Calculated properties

| Compound | Case | Functional | Remark | Result |
|---|---|---|---|---|
| a single Al adatom on Al(111) with Ti in a quarter of its top layer | - | DFT (PBEsol) | the same calculation in r2SCAN+rVV10 missed its lab check on metal adatoms; the added element's arrangement is assumed | ΔE_ads from the free atom (negative = exothermic) -2.757 eV |
| GaN (gallium nitride) | Mg dopant on a Ga site paired with an Al dopant on a Ga site, charge 0, spin 1/2, about C1 symmetry, nucleus: Ga with 4 N at 1.91 to 1.96 Å, 1.91 Å from the atom with the most spin, the lower in isotropic coupling's size of 2 such | PBEsol on HSE06 geometries | may not be the lowest state of this charge; not fully relaxed; the cell is far too small for this state; not a gapped ground state in this method; the isotropic part lacks core polarization | gallium-69 contact hyperfine constant -16.1 MHz; b(⁶⁹Ga) (axial hf term, A∥ = a + 2b) 0.92 MHz |
| O atom in an interstitial position near the boundary between orthorhombic Hf0.5Zr0.5O2(100) and amorphous Al2O3 | 2.4 Å into the amorphous Al2O3 from interface 1, bonded to 4 Al at charge 0, bonded to 3 Al at charge -2 | hybrid DFT (HSE06) | one site in one model; a metastable level; not converged with the cell's size; this method missed its lab check; includes rebonding | configuration-coordinate difference ΔQ between the 0 and -1 charge states 6.8 amu^½ Å |
| GaN(0001)–Al2O3 interface structure | N atom (bonded to 3 Ga at 1.84 to 1.85 Å; 2.2 Å from the defect's centre; 3.5 Å into the GaN from the interface at the N face (000-1) of GaN) at a Ga vacancy (charge -3; 4.2 Å into the GaN from the interface at the N face (000-1) of GaN) in a stack | HSE06 ΔSCF | atoms' shifts narrowly missed their lab check; one small model of the interface; the glass has partly ordered | N 1s core-level shift relative to the mean binding energy inside defect-free GaN -2.56 eV |
| Zr on Al's site near the interface of amorphous ZrO2 on amorphous Al2O3 | 2.0 Å into the amorphous Al2O3 from interface 1, at a site bonded to 5 O | HISS | one site in one model; shallow levels aren't counted | only stable charge state within the gap of amorphous ZrO2 1 e |
| the gas-phase ligand exchange WOCl4 + GeH4 → WH(O)Cl3 + GeH3Cl | - | ωB97M-V//ωB97X-D3(BJ) | - | Eckart tunneling correction factor for the highest transition state at 100 °C 1; Eckart tunneling correction factor for the highest transition state at 200 °C 1; Eckart tunneling correction factor for the highest transition state at 300 °C 1; Eckart tunneling correction factor for the highest transition state at 400 °C 1 |
| amorphous In-Ga-Zn oxide (In:Ga:Zn = 3:2:1) | Ga atom (bonded to 4 O; 3.36 Å from the defect) at an O vacancy holding one H (charge -1; as H on metal; the missing O was bonded to 2 In and 1 Ga; nearest metals Ga at 1.7 Å, In at 1.8 Å, In at 2.2 Å, Ga at 3.1 Å and Ga at 3.4 Å) | HSE06 on r2SCAN geometries | such values missed their lab check; a learned potential made the glass; it may ionize in a larger cell; metals trap two of the electrons, and in HSE06 such forms are almost never as stable as charge +1 | ⁷¹Ga QCC (C_Q) 21.3 MHz |
| layered hexagonal (held flat) Al0.75Sc0.25N with Ca on 2.08% of the cation sites and Si on 2.08% of the cation sites | stress-free, one quasi-random Al34Sc12SiCaN48 cell | DFT (r2SCAN) | not checked against measurements | unit-cell parameter a 3.412 Å; cell parameter c 4.260 Å |
| otherwise bare (10-10) surface of β-Si3N4 with 13.6 H adatoms per nm² | reaction 1/2 H2(g) → H(surface), 1.32 nm² cell | r2SCAN+rVV10 | not checked against measurements; a rebuilt layer, which a real surface needn't reach | mean energy of reaction for building up this coverage from zero -0.94 eV; incremental reaction energy, averaged from 9.1 per nm² up to this coverage 0.29 eV |
| gaseous BCl2(iPr-amd) | name: dichloro(N,N'-diisopropylacetamidinato)borane | G0W0@ωB97X-D3(BJ)//ωB97X-D3(BJ) | - | electron binding energy of occupied level 1, numbered downward from the highest with degenerate levels taken together 8.6 eV; electron binding energy of occupied level 2, numbered downward from the highest with degenerate levels taken together 10.2 eV; electron binding energy of occupied level 3, numbered downward from the highest with degenerate levels taken together 10.5 eV; electron binding energy of occupied level 4, numbered downward from the highest with degenerate levels taken together 10.7 eV; electron binding energy of occupied level 5, numbered downward from the highest with degenerate levels taken together 10.8 eV; electron binding energy of occupied level 6, numbered downward from the highest with degenerate levels taken together 11.5 eV |
| SiH3CH3* → SiH2CH3* + H* on Co/Si-terminated CoSi(100) with 3.4 preadsorbed CH2CHCH2 per nm² | 1.17 nm² cell | optB88-vdW//rev-vdW-DF2 | the same calculation in rev-vdW-DF2 missed its lab check on clean surfaces' barriers; the layer rearranges into a higher form than its reference, and a lower one may exist; the barrier may be too high, as the path starts above the reactants' lowest state | intrinsic activation energy of the surface step, from the adsorbed reactant 0.41 eV; reverse activation barrier from the separately adsorbed products 0.36 eV |
| amorphous Ga-Zn mixed oxide with a molar Ga-to-Zn ratio of 2:1 | Ga atom (neighbours O at 1.83, 1.84, 1.85 and 1.88 Å; nearest metal Zn at 3.09 Å; 2.07 Å from the defect) at an O vacancy (charge +2; the missing O was bonded to 3 Ga; nearest metals Ga at 2.1 Å, Ga at 2.1 Å, Ga at 2.6 Å, Ga at 2.8 Å and Zn at 2.9 Å) | HSE06 on r2SCAN geometries | such values missed their lab check; a learned potential made the glass | ⁷¹Ga QCC (C_Q) 17.1 MHz; electric-field-gradient (EFG) asymmetry η 0.53 |
| baddeleyite-type HfO2 | O self-interstitial paired with a Ti dopant on a Hf site, charge +1, spin 1/2, about C1 symmetry, nucleus: Hf with 8 O at 2.04 to 2.75 Å, 2.75 Å from the atom with the most spin | r2SCAN on HSE06 geometries | the isotropic part lacks core polarization | isotropic component of the ¹⁷⁷Hf hyperfine tensor 4.11 MHz; ¹⁷⁷Hf dipolar HFC A_dip (A∥ = A_iso + 2A_dip) 1.72 MHz |
| amorphous In-Zn mixed oxide with a molar In-to-Zn ratio of 1:5 | Zn atom (bonded to 4 O at 1.94 to 2.01 Å) (the higher in coupling of 2 such), defect-free, quenched sample 6 | r2SCAN with semicore states | such values missed their lab check; a learned potential made the glass; the sign means little, as η is near 1 | C_Q(⁶⁷Zn) 20.2 MHz |
| bare Cu(111) | O atom (in C5O5W; bonded to C; one of 5 alike) of the adsorbed product of the step W(CO)6 → W(CO)5* + CO*, coverage 1.14 per nm² | r2SCAN on r2SCAN+rVV10 geometries | the product may have lower forms | ground-state QTAIM charge of O -1.15 e; net Bader charge of the core-ionized oxygen atom, core-hole charge included -0.74 e; ΔN_Bader of the adsorbate (core-hole state minus ground state, overestimates charge transfer) 0.79; CLS_max − CLS_min for O 1s over like atoms (initial state) 0.12 eV |
| shorted metal-ferroelectric-metal structure of Pca2_1 Hf0.5Zr0.5O2(001) with Ti-terminated TiN(111) as top and bottom electrodes | 8 cation planes thick, ordered alloy, rock-salt TiN strained to fit the film, abrupt single-domain model, polarization counted from cubic fluorite, with Pt in place of the metal of the electrode's first plane at its top interface, polarized toward the top interface | spin-polarized r2SCAN+rVV10 on geometries relaxed without spin | the same calculation in HSE06 missed its lab check; an electrode reconstructed | electron SBH at the interface on the tail side of the polarization vector 1.13 eV; electron injection barrier at the electrode to which the polarization points 2.86 eV; hole SBH at the interface on the tail side of the polarization vector 3.52 eV; hole barrier height for polarization directed toward the interface 1.79 eV |
| (001)-oriented GaAs with a clean c(4×4)α surface | reaction AsH2C(CH3)3(g) → AsHC(CH3)3* + H* (dissociative adsorption; AsHC(CH3)3 goes to the Ga atom and H to the As atom) at the two atoms of one dimer (bare Ga and bare As), the dimer is the middle one of its block, 1.28 nm² cell | transition-state theory on HSE06-D3(BJ)//r2SCAN+rVV10 | r2SCAN+rVV10 missed its lab check on barriers | log₁₀ of the first-order rate constant for reaction from the adsorbed state, in s⁻¹, at 400 °C 3.4; log₁₀ of the first-order rate constant for reaction from the adsorbed state, in s⁻¹, at 550 °C 5.1; log₁₀ of the first-order rate constant for reaction from the adsorbed state, in s⁻¹, at 700 °C 6.3 |
| h-BN | Mg dopant on a B site, at the measured lattice, charge 0, spin 1/2, about C1 symmetry, nucleus: B with 3 N at 1.41 to 1.47 Å, 3.97 Å from the atom with the most spin | PBEsol on HSE06 geometries | - | isotropic component of the boron-11 hyperfine interaction 3.94 MHz; dipolar hyperfine coupling T of ¹¹B (A∥ = a_iso + 2T) 2.88 MHz; ¹¹B quadrupolar coupling constant CQ 3.36 MHz; spin-up minus spin-down electron count in the atom's Voronoi cell 0.010 electrons |
| reaction MoCp2Cl2(g) + CH3OH(g) → Mo(s) + 2 CpH(g) + CO(g) + 2 HCl(g) | - | r2SCAN+rVV10//rev-vdW-DF2 | this method missed its lab check, putting depositions too far uphill | electronic energy of reaction 3.16 eV; ΔG at 200 °C with each gas at 1 bar 0.55 eV; ΔG at 300 °C with each gas at 1 bar 0.09 eV; ΔG at 400 °C with each gas at 1 bar -0.36 eV |
| rhombohedral AlLaO3 | interstitial Fe atom, in the lowest form on its migration path | hybrid DFT (HSE06) | rough, as the host's stress is far from linear; a rival form or path lies close; the supercell may bias an open shell's anisotropy; not checked against measurements | lowest principal value of the force dipole tensor at defect charge q = +3, Fermi level at the top of the valence band (positive when it dilates the crystal) 16.1 eV; intermediate principal double-force moment of the defect (elastic dipole, positive = expansive), charge +3, Fermi level at the top of the valence band 19.1 eV; largest elastic dipole eigenvalue at charge +3, Fermi energy at the valence-band maximum (positive if the lattice expands) 40.3 eV |
| a-InGaZnO4 (6.9 OH/nm²) | band of the O-H stretch of weakly hydrogen-bonded OH bonded to Ga and In (one mode per cell) at the reacting site after the step O-H* + Si2Cl6 → O-Si(SiCl3)Cl2* + HCl (SiCl3 = trichlorosilyl), 1.2 nm² cell | r2SCAN+rVV10 | such values missed their lab check in r2SCAN+rVV10; one small patch, and a learned potential made the glass; the product may have lower forms; rough for a hydrogen-bonded group | band position with Morse anharmonic correction 3515 cm-1 |
| (110) face of GaP, otherwise bare | reaction Ga(C2H5)2* → GaC2H5* + H* + C2H4(g) (β-hydride elimination; the group's β H atom goes to a surface Ga atom that is three or more bonds from its site) at two bonded surface atoms (Ga-H and P-Ga(C2H5)2), 1.25 nm² cell | transition-state theory on r2SCAN+rVV10 | not checked against measurements; the products lie above the transition state | common logarithm of the barrier-crossing rate coefficient in s⁻¹ at 400 °C 4.0; common logarithm of the barrier-crossing rate coefficient in s⁻¹ at 550 °C 5.5; common logarithm of the barrier-crossing rate coefficient in s⁻¹ at 700 °C 6.6 |
| adsorbate-free W(110) | band of the antisymmetric Ru-C stretch of CH2 bonded to C and Ru (mixed with the skeletal bend at C bonded to three C and Ru; torsion of CH3 bonded to C; 2 modes per cell) at the reacting site after the step Ru(dmbd)(CO)3 → Ru(dmbd)(CO)2* + CO* (dmbd = 2,3-dimethylbutadiene), 1.1 nm² cell | r2SCAN+rVV10 | the product may have lower forms | mean bond length ⟨r⟩ of the stretching bonds 2.219 Å; longitudinal interatomic force constant (Cartesian IFC) of the bond 3.6 eV/Å²; share of the assigned vibration in the band 24 % |
| ZrO2, tetragonal, S.G. P42/nmc, cation sites 12.5% Sc and 6.25% W | stress-free, one quasi-random Zr26Sc4W2O64 cell | hybrid DFT (HSE06) | the same calculation in r2SCAN+rVV10 missed its lab check; the tetragonal cell is distorted, and is tetragonal only on average | mean static relative permittivity at constant strain 46.3; lowest principal low-frequency permittivity at constant strain, electronic plus ionic 22.4; intermediate principal static dielectric constant at constant strain 50.3; largest eigenvalue of the static dielectric tensor at fixed strain 66.2 |